Computed values

- ordered Zr₀.₇₅Ti₀.₂₅As (#156): r2SCAN shear modulus 72.3 GPa, Young's modulus 182 GPa, Poisson ratio 0.26, density 6.55 g/cm³, hydrostatic bulk modulus 125 GPa, universal anisotropy index 0.77
- Ag2CdSiTe3Se (Cm): r²SCAN+rVV10 shear modulus 13.8 GPa, Young's modulus 37.6 GPa, Poisson ratio 0.37, density 5.77 g/cm³, hydrostatic bulk modulus 46.4 GPa, universal anisotropy index 0.77